First-principles data

Calculations on NiAs-type TiSe with GFN1-xTB (tight binding) yield a DOS within ~0.4 eV of EF of 3.799 states/eV per atom. Calculations on the (010) surface of SrYAgSTe2 in Cmcm (21.4 Å film) with DFT-PBEsol yield an E_surf of 0.6 J/m2. Calculations on Be3SeS2 in C2/m with SOGGA11 (remark: doubtful) yield a CBM effective mass of 0.48 mₑ. Calculations on a neutral Au-site vacancy (next to 10 Au and 2 Cu) in intermetallic Au₅Cu in #189 (36-atom cell) with DFT-r2SCAN yield a DOS within ~0.4 eV of EF of 0.313 states/eV per atom. With HSEsol, we obtain for Mn4NiAuN2 in P-6m2 a DOS within ~0.2 eV of EF of 0.352 states/eV per atom, a spin polarization P close to the Fermi level of -23.00 % and a largest on-site spin moment of 3.020 Bohr magnetons. Calculations on ordered Ta₇Mo₀.₅W₀.₅ in #65 with DFT-r2SCAN yield a ρ_calc of 16.41 g/cm³, an avg. NN distance rNN of 2.823 Å, a length of lattice vector a of 6.585 Å, a b lattice parameter of 13.17 Å, a length of lattice vector c of 6.563 Å and a Mo–neighbour distance averaged over the 8 closest atoms of 2.799 Å. With PET-MAD-S 1.6 (machine-learned potential), we obtain for a (110) slab of intermetallic Au₃Cu in #47 (4.1 Å film) an E_surf of 1.2 J/m2. Calculations on a (010) slab of intermetallic AuAg₄Al in #65 (6.3 Å film) with DFT-HSE06 yield a calculated band gap of 0.0 eV.